Formula & Case & Theory & Remark & Shortest adsorbate–surface N–Si distance [angstrom] & Largest Δr(N–H) upon adsorption [angstrom] \\
\hline
NH2 on amorphous Si3N4 bearing F and NH at 4.3 and 4.3 per nm², respectively & 0.86 intact molecules per nm² & r2SCAN+rVV10 & one small patch, and a learned potential made the glass; the surface is metastable, as it has a lower form; a bond of the surface opens & 1.71 & -0.020 \\